compound  symmetry  case  method  remark  result
4H-SiC  -  Oᵢ defect, 4H polytype, charge +1, spin 1/2, about Cs symmetry, nucleus: Si with 4 C at 1.81 to 1.87 Å, 1.81 Å from the atom with the most spin, mean of 2 alike  HSE  -  local spin population from Voronoi analysis 0.007 electrons; site-projected net spin of s character (PAW sphere) -0.004 electrons; atomic p spin population ρ_p (PAW sphere) -0.012 electrons; integrated d spin density inside the atomic PAW sphere 0.012 electrons
monoclinic HfO₂  -  Cᵢ defect, charge -1, spin 1/2, about C1 symmetry, nucleus: O with 4 Hf at 2.12 to 2.32 Å, 2.64 Å from the atom with the most spin  r2SCAN on HSE06 geometries  this charge is never the stable one  local spin population from Voronoi analysis 0.019 electrons
monoclinic ZrO2  P21/c  F on O's site next to a vacancy of O, charge 0, spin 1/2, on the O site with 4 Zr at a mean 2.21 Å and the O site with 3 Zr at a mean 2.09 Å, about C1 symmetry, nucleus: Zr with 7 O at 2.04 to 2.29 Å, 5.81 Å from the atom with the most spin  r2SCAN on HSE06 geometries  -  local spin population from Voronoi analysis 0.010 electrons
diamond cubic Si  Fd-3m  Ga on Si's site next to In on Si's site, charge -1, spin 1/2, about C3v symmetry, nucleus: Ga with 3 Si at 2.36 to 2.37 Å and 1 In at 2.68 Å, part of the defect and with the most spin  DD-PBE0 on HSE06 geometries  -  local spin population from Voronoi analysis 0.257 electrons
α-quartz SiO₂  -  Hᵢ–C_{Si} pair, charge 0, spin 1/2, about C1 symmetry, nucleus: Si with 4 O at 1.60 to 1.61 Å, 2.93 Å from the atom with the most spin  PBEsol on HSE06 geometries  this charge is never the stable one  local spin population from Voronoi analysis 0.017 electrons
zinc-blende InP  F-43m  interstitial P, charge +2, spin 1/2, about C3v symmetry, nucleus: P with 3 P at 2.34 Å and 3 In at 2.91 Å, part of the defect and with the most spin  DD-PBE0 on HSE06 geometries  this charge is never the stable one  local spin population from Voronoi analysis 0.471 electrons
beta-Si3N4  P63/m  P on Si's site next to P on Si's site, charge +1, spin 1/2, about C1 symmetry, nucleus: Si with 4 N at 1.72 to 1.76 Å, 3.02 Å from the atom with the most spin  r2SCAN on HSE06 geometries  this charge is never the stable one  local spin population from Voronoi analysis 0.008 electrons
diamond (C)  -  Cu_{C} defect, charge 0, spin 3/2, about Td symmetry, nucleus: C with 4 C at 1.50 to 1.55 Å, 2.56 Å from the atom with the most spin, mean of 12 alike  r2SCAN on HSE06 geometries  -  local spin population from Voronoi analysis 0.009 electrons
zinc-blende SiGe  F-43m  interstitial B, an ordered alloy, charge 0, spin 1/2, about Cs symmetry, nucleus: Ge with 4 Si at 2.41 to 2.47 Å, 3.47 Å from the atom with the most spin  PBEsol on HSE06 geometries  this charge is never the stable one  local spin population from Voronoi analysis 0.026 electrons
HfSiO4  I41/amd  Ge on Hf's site, charge -1, spin 1/2, about C2v symmetry, nucleus: Si with 4 O at 1.62 to 1.63 Å, 3.5 Å from the atom with the most spin, mean of 2 alike  r2SCAN on HSE06 geometries  this charge is never the stable one  local spin population from Voronoi analysis 0.006 electrons
zinc-blende BN  -  V_{N}–V_{B} pair, charge +2, spin 1, about C3v symmetry, nucleus: B with 4 N at 1.52 to 1.58 Å, 1.52 Å from the atom with the most spin, mean of 6 alike  r2SCAN on HSE06 geometries  -  local spin population from Voronoi analysis -0.003 electrons
ZnGaInO₄  P2/m, #10  Ir_{Ga} defect, Ga and Zn ordered in rows, charge +3, spin 1/2, about Cs symmetry, nucleus: Ir with 5 O at 1.79 to 2.04 Å, part of the defect and with the most spin  PBEsol on HSE06 geometries  -  local spin population from Voronoi analysis 0.415 electrons